Simulation summary

When the (001) surface plane of scheelite-type PbWO4 (11.9 Å thick film) is calculated with DFT-LDA (remark: doubtful: it includes the strain energy of another functional's geometry), the E_surf is 0.43 J/m^2.

We ran PBE+D2 on a film, in (10-10) orientation, of NiTe (roughly 14 angstroms thick) and found that its computed electronic band gap is 0.00 eV.

We ran DFT-LDA on O-site N (N_O) (site 2 of 3) in β-MgSO4 (with 6.25% nitrogen) and found that its computed widest gap in the density of states around EF is 4.462 eV and its computed E_gap (HOMO-LUMO) is 0.577 eV.

When a two-dimensional (2D) nanosheet of PbS is calculated with LAK, the E_vac − E_CBM is 2.76 eV.

We ran r²SCAN on the (11-20) surface plane of ordered In0.5Al0.5P0.5As0.5 in R3m, No. 160 (10.3 Å thick film) (remark: doubtful: it includes the strain energy of another functional's geometry) and found that its E_surf is 0.67 J/m^2.

We ran PBE+D3 on the (010) surface of InAlO3 in Cc (9.2 Å film) and found that its E_vac − E_CBM is 4.52 eV.

When SrCaGaTaO6 in I-4, No. 82 is calculated with GGA-PBEsol (remark: doubtful: the cell and its end members may not have kept one structure), the E_mix (ref. Sr2GaTaO6 and Ca2GaTaO6, both I4/m) is 4.674 meV/atom.

When NaH4PO5 in P21/m, No. 11 is calculated with SevenNet-0+D3(BJ) (machine-learned potential), the Debye characteristic temperature from elastic data is 441.1 K.